{"compound": "boric oxide (B2O3)", "space_group": "R-3c", "system": "atomically thin sheet, layer count 4", "method": "r2SCAN+rVV10", "E_vac − E_CBM [eV]": 2.0}
{"compound": "Zn4Hg4S4TeSe3", "space_group": "P3m1", "method": "PBE", "ρ_calc [g/cm3]": 6.226, "average nearest-neighbor distance [Å]": 2.461, "cell parameter a [Å]": 8.365, "c-axis lattice parameter [Å]": 6.851, "average distance d_avg from Se to the 4 nearest atoms [Å]": 2.562, "average distance d_avg from Te to the 4 nearest atoms [Å]": 2.694}
{"compound": "zinc-blende aluminum arsenide", "space_group": "F-43m", "system": "Li_i^0 center, 32-atom simulation cell", "method": "PW91", "calculated widest band gap in the vicinity of the Fermi level [eV]": 1.452, "calculated HOMO-LUMO energy gap ΔE_HL [eV]": 0.000, "lab value": "undoped AlAs (zincblende, F-43m): band gap = 2.15 eV (300 K, indirect)"}
{"compound": "LaBiAl2O6(100) slab", "space_group": "I-42m", "system": "film thickness 10.7 Å", "method": "PBE", "E_vac − E_VBM [eV]": 6.1}
{"compound": "Nb3CN2", "space_group": "P-6m2", "system": "V_N^0 center, 24 atoms per supercell, pure elements as reference", "method": "r2SCAN", "defect formation energy [eV]": 4.0}
{"compound": "TiPdAlAs(100) slab", "space_group": "Pmn21", "system": "film thickness 9.0 Å", "method": "LDA", "DOS near E_F (about ±0.2 eV) [states/eV per atom]": 0.780}
{"compound": "HfWN2O2", "space_group": "Pc", "method": "LDA", "remark": "doubtful: it includes the strain energy of another functional's geometry", "E_form [eV/atom]": -2.1}
{"compound": "ScTlS2(11-20) slab", "space_group": "P63/mmc", "system": "film thickness 3.7 Å", "method": "LDA", "E_vac − E_CBM [eV]": 3.5}
{"compound": "tetragonal SrTiO3", "space_group": "I4/mcm", "system": "(100) surface, 11.1 Å film", "method": "SevenNet-0+D3(BJ) (machine-learned potential)", "surface energy per unit area [J m⁻²]": 1.3}
{"compound": "orthorhombic iron tetraboride", "system": "P_B center (6-fold site), 6.25% P substitution", "method": "PBE", "DOS near E_F (about ±0.4 eV) [states/eV per atom]": 0.441}
{"compound": "sodium bismuthide (Na3Bi)", "space_group": "Fm-3m", "system": "(110) face, film thickness 10.7 Å", "method": "rev-vdW-DF2", "remark": "doubtful: it includes the strain energy of another functional's geometry", "surface energy per unit area [J m⁻²]": 0.4}
{"compound": "Ba2HfO4(001) slab", "space_group": "I4/mmm", "system": "film thickness 13.5 Å", "method": "HSE06@PBE", "E_vac − E_VBM [eV]": 4.8}
{"compound": "GeSi3(010) slab", "space_group": "Pmc21", "system": "film thickness: 6.7 Å, termination: H", "method": "LDA", "calculated smallest direct gap [eV]": 0.982}
{"compound": "tin (Sn)", "space_group": "Fm-3m", "system": "(111) face, film thickness 8.4 Å", "method": "PBEsol", "DOS near E_F (about ±0.2 eV) [states/eV per atom]": 0.585}
{"compound": "ScZnAlO4", "space_group": "R3m", "system": "Ga_Zn center, sublattice concentration 1/4", "method": "PBEsol", "energy of substitution [eV]": 0.9}
{"compound": "InAlN2", "space_group": "P3m1", "system": "S_N center (next to 4 In), 25% S substitution", "method": "PBEsol", "remark": "doubtful", "net spin magnetic moment per cell [μB]": 0.252, "largest on-site spin moment [μB]": 0.047}
{"compound": "beta-silicon carbide(110) slab", "system": "film thickness: 9.3 Å, termination: H", "method": "HSE06", "calculated smallest direct gap [eV]": 2.984, "lab value": "bulk SiC (3C, F-43m): smallest direct gap = 6.0 eV (298 K)"}
{"compound": "Ga2Al3As5(11-20) slab", "space_group": "Cm", "system": "film thickness 8.0 Å", "method": "SCAN", "E_vac − E_CBM [eV]": 4.1}
{"compound": "GeSSe", "space_group": "P3m1", "system": "atomically thin sheet, layer count 3", "method": "PET-OMat-S+D3(BJ) (machine-learned potential)", "energy of cleavage [J m⁻²]": 0.3}
{"compound": "Mg3Zn4S6Se", "space_group": "P1", "system": "V_Zn^0 center (site 1 of 4), 28-atom simulation cell", "method": "HSE06", "calculated widest band gap in the vicinity of the Fermi level [eV]": 2.920, "calculated HOMO-LUMO energy gap ΔE_HL [eV]": 0.000, "largest on-site spin moment [μB]": 0.330}
{"compound": "Cd2SnSiO6", "space_group": "R3", "method": "revPBE+D3(BJ)", "remark": "doubtful: it includes the strain energy of another functional's geometry", "mixing enthalpy with respect to R32 CdSnO3 and R32 CdSiO3 [meV per atom]": -18.70}
{"compound": "SrSnP", "space_group": "P4/nmm", "system": "V_Sr^0 center, 24 atoms per supercell, pure elements as reference", "method": "BLYP", "remark": "doubtful: it includes the strain energy of another functional's geometry", "defect formation energy [eV]": 3.7}
{"compound": "Al3Sb2P", "space_group": "I-4m2", "method": "HSE06", "calculated VBM–CBM gap [eV]": 1.5}
{"compound": "InSn3", "space_group": "Fm-3m", "method": "LDA", "remark": "doubtful: it includes the strain energy of another functional's geometry", "ΔH_mix from the Im-3m end members In and Sn [meV per atom]": 16.66}
{"compound": "Mg2ZnO3", "system": "(001) film, about 9 Å thick ({110} on the underlying cubic axes), with Cd for the outermost Mg", "method": "LDA", "E_vac − E_CBM [eV]": 4.7}
{"compound": "aluminum monoxycarbide (Al2CO)", "space_group": "P-6m2", "system": "(11-20) face, film thickness 5.2 Å", "method": "optB88-vdW", "E_vac − E_CBM [eV]": 3.4}
{"compound": "Hf2GeSiO8", "space_group": "I-4", "system": "N_O center (next to 1 Ge), 6.25% N substitution", "method": "HSE06@PBE", "calculated HOMO-LUMO energy gap ΔE_HL [eV]": 2.909, "net spin magnetic moment per cell [μB]": 1, "largest on-site spin moment [μB]": 0.275}
{"compound": "BaFe2OS2(100) slab", "space_group": "Pmmn", "system": "film thickness 5.8 Å", "method": "PBEsol", "surface energy per unit area [J m⁻²]": 0.4}
{"compound": "GaAlAsSb", "space_group": "Cm", "method": "HSE06", "calculated VBM–CBM gap [eV]": 1.1}
{"compound": "Ga4Al3Zn", "space_group": "Cm", "method": "PET-MAD-S 1.6 (machine-learned potential)", "V/N [Å^3/atom]": 19}
{"compound": "WGeSi(100) slab", "space_group": "I4mm", "system": "film thickness 9.8 Å", "method": "r2SCAN+SOC", "remark": "doubtful: it includes the strain energy of another functional's geometry", "surface energy per unit area [J m⁻²]": 2.4}
{"compound": "CePtSi2", "space_group": "Cmcm", "method": "PBE", "E_form [eV/atom]": -1.0}